{"compound": "Cd6TeSe5", "space_group": "P31m", "method": "WC", "remark": "doubtful: it includes the strain energy of another functional's geometry", "E_mix (ref. CdSe and CdTe, both P63mc) [meV/atom]": 4.445}